Calculated properties

* Hf4Ta3Pb2C6 in P-3m1: r²SCAN net spin moment 0.00 μ_B/atom
* WB2 in R-3m: r²SCAN net spin moment 0.00 μ_B/atom
* Ni13Pd3B in R-3m: r²SCAN net spin moment 0.52 μ_B/atom
* Ba2CeIrO6 in Fm-3m: r2SCAN+U net spin moment 0.10 μ_B/atom
* Ti8MoC6Sb2 in Cm: r²SCAN (remark: the magnetic order is undecided) net spin moment 0.04 μ_B/atom
* Ba8Bi3SbSe2 in C2: r²SCAN net spin moment 0.00 μ_B/atom
* PdGeAs in P213: r²SCAN net spin moment 0.00 μ_B/atom
* KSbO3 in Fd-3m: r²SCAN net spin moment 0.00 μ_B/atom
* Cs6TaO4 in C2221: r2SCAN+rVV10 (remark: the magnetic order is undecided) net spin moment 0.06 μ_B/atom
* Ga2AlSe2S2 in P-3m1: r2SCAN+rVV10 net spin moment 0.00 μ_B/atom
* LaMgPO in P4/nmm: HSE net spin moment 0.00 μ_B/atom
* KNaTiO2(O2) in Cc: HSE net spin moment 0.00 μ_B/atom